Task: estimate the r2SCAN+rVV10 result for tetragonal Al6Mn6Si5 (I4/mmm).
Answer: G-modulus 137 GPa and Young's modulus 324 GPa

Task: estimate the HSE06 hybrid DFT result for zinc-blende magnesium selenide.
Answer: net magnetization 0.0 μB per atom

Q: What does r2SCAN meta-GGA give for trigonal MgN2SrZn (P3m1)?
A: The G-modulus is 80 GPa and the Young's modulus is 193 GPa.

Task: estimate the r2SCAN meta-GGA result for trigonal Mo6TiV2 (P-31m) (spin-orbit: if heavy).
Answer: lowest principal value of ρe-ph at room temperature from r2SCAN with any correction for spin-orbit interaction 6.97 micro-ohm cm, maximum-to-minimum directional resistivity ratio from r2SCAN with any spin-orbit coupling correction 1.40, ρph(77 K) from Ziman's formula (r2SCAN, with any SOC correction) 0.84 micro-ohm cm, (1/ρ)(dρ/dT) of the phonon-limited resistivity at room temperature in r2SCAN with any SOC correction 0.390 % per K, Drude relaxation time at room temperature (r2SCAN, with any spin-orbit correction) 13.7 fs and Drude plasma energy at the r2SCAN level, with any correction for the spin-orbit interaction 6.43 eV

Task: estimate the r2SCAN meta-GGA result for Al2Si7C7N2 (Cmc21).
Answer: net magnetization 0.0 μB per atom

Q: What does r2SCAN+U give for trigonal CsMo3Na2O6 (P-3m1)?
A: The volume is 13 Å³/atom.

Task: estimate the r2SCAN meta-GGA result for cubic Bi3Li3O12Te2 (Ia-3d).
Answer: bulk elastic modulus 118 GPa

Q: What does r2SCAN meta-GGA give for hexagonal CN2Re3W4 (P-6m2)?
A: The G-modulus is 197 GPa and the Young's modulus is 507 GPa.

Task: estimate the r2SCAN meta-GGA result for tetragonal AgAu6Cu6 (I4/mmm).
Answer: volume 15 Å³/atom

Q: What does r2SCAN meta-GGA give for orthorhombic B2CN (Amm2)?
A: The volume is 10 Å³/atom.

Q: What does r2SCAN+U give for a triclinic Bi2FeGaO6(100) slab (P1)?
A: The surface energy σ is 0.7 J/m2.

Q: What does GGA-PBEsol give for ScGeSe (P4/nmm)?
A: The G-modulus is 52 GPa and the Young's modulus is 129 GPa.